Simulation summary

formula  symmetry  method  largest site-resolved magnetic moment [μ_B]  saturation magnetisation μ_0M_s [T]  energy of the lowest non-ferromagnetic order relative to the ferromagnetic state [meV per magnetic atom]
AgCrO4  P-1  r2SCAN+U  0.38  0.00  -32